{"formula": "Zr2GeSiO8", "sg": "I-4", "case": "neutral Zr vacancy (site 1 of 2), 24-atom cell, from the pure elements", "xc": "SevenNet-l3i5+D3(BJ) (machine-learned potential)", "defect formation energy [eV]": 16.61}
{"formula": "ScTaGa2As2", "sg": "F222, #22", "case": "(110) face, t_film = 4.4 Å", "xc": "PBEsol", "mean NN distance [Å]": 2.554, "slab thickness between the outermost nuclei [Å]": 3.057, "smallest interatomic separation [Å]": 2.483}
{"formula": "InTe", "sg": "P-6m2", "case": "sheet, 2 layers", "xc": "HSE06@PBE", "ionization potential (IP) [eV]": 5.36}
{"formula": "RuCuAl4", "sg": "R-3m, #166", "case": "neutral hydrogen in an interstitial position (H_i), supercell size: 24 atoms", "xc": "PBEsol", "near-Fermi-level density of states (DOS, window half-width ≈ 0.4 eV) [states/eV per atom]": 0.374}
{"formula": "HfSiC2", "sg": "R3m, #160", "case": "(11-20) face, t_film = 9.9 Å", "xc": "PBE0@PBE", "conduction band minimum below the vacuum level [eV]": 2.32}
{"formula": "LaYO3", "sg": "P-3m1, #164", "case": "(11-20) face, t_film = 3.8 Å", "xc": "PBE", "ionization potential (IP) [eV]": 4.11}
{"formula": "zircon-type YPO4", "case": "(110) face, t_film = 9.7 Å", "xc": "r2SCAN+rVV10", "conduction band minimum below the vacuum level [eV]": 2.28}
{"formula": "ordered LiTa0.5Nb0.5O3", "sg": "R-3, #148", "case": "(11-20) face, t_film = 7.7 Å", "xc": "AM05", "ionization potential (IP) [eV]": 6.79}